Simulation summary

DFT (PBEsol) predicts that TaTi2Fe3As3 (Amm2, #38) has an average distance from Ta to its 15 nearest neighbors of 2.853 Å.